ordered Hf0.5Zr0.5O2 in Pban
functional: DFT-PBEsol
remark: without LO-TO splitting
highest phonon wavenumber at q = 0 (without LO–TO splitting): 711 cm-1

Ir3MgN in Pm-3m
functional: PET-OMat-S (machine-learned potential)
polycrystalline P-wave velocity: 4.771 km s⁻¹
transverse elastic wave velocity in the polycrystal: 2.311 km s⁻¹
Debye temperature from elastic constants: 322.2 K

Ge3Hf3N8 in Pm
functional: DFT-PBEsol
calculated Eg: 1.37 eV

NbCo2Pt in P4/mmm
functional: SevenNet-0 (machine-learned potential)
Voigt–Reuss–Hill shear modulus: 52.16 GPa
E_Hill: 143.7 GPa
C11: 310.7 GPa
C12: 217.2 GPa
C13: 142.0 GPa
C33: 213.2 GPa

Cu2SnO4 in Fd-3m
functional: SevenNet-l3i5 (machine-learned potential)
average volume per atom: 11.8 Å3/atom

PbCd5S2Se4 in Cm, -0.75% uniaxial strain along [010]
functional: GLLB-SC
remark: doubtful
hole effective mass (harmonic mean over directions): 1.219 m_e

gadolinium scandium aluminum nitride (GdScAlN3) in Imm2
functional: PET-OMat-S+D3(BJ) (machine-learned potential)
average volume per atom: 11.7 Å3/atom

Co2Al3 intermetallic in R-3m
functional: DFT-PBE
remark: doubtful: it includes the strain energy of another functional's geometry
ΔHf: -0.19 eV per atom

molybdenum zirconium vanadium nitride (MoZr2VN4) in P4mm
functional: MACE-MPA-0 (machine-learned potential)
remark: without LO-TO splitting
highest phonon wavenumber at q = 0 (without LO–TO splitting): 579 cm-1

ordered In0.5Ga0.5N in P3m1
functional: PET-OMat-S (machine-learned potential)
remark: without LO-TO splitting
highest phonon wavenumber at q = 0 (without LO–TO splitting): 621 cm-1

Sc3YIn2Ga3P9 in P31m
functional: MACE-MPA-0 (machine-learned potential)
remark: without LO-TO splitting
highest phonon wavenumber at q = 0 (without LO–TO splitting): 295 cm-1

TiSnSSe3, ultrathin sheet
functional: DFT-PBEsol
electron work function: 5.79 eV

tantalum bismuth vanadium oxide (TaBiV2O10) in P4
functional: DFT-PBE
remark: doubtful
hole effective mass (harmonic mean over directions): 1.661 m_e

silver copper aluminum oxide (AgCu2Al3O6) in C2/m
functional: revPBE+D3(BJ)
conduction-band effective mass: 0.62 m_e

lanthanum yttrium tantalum oxide (LaYTa2O8) in C2, +0.75% biaxial strain in the (001) plane
functional: SevenNet-0 (machine-learned potential)
average volume per atom: 13.5 Å3/atom

Cd2OFCl in Cmme
functional: DFT-PBE
average volume per atom: 23.7 Å3/atom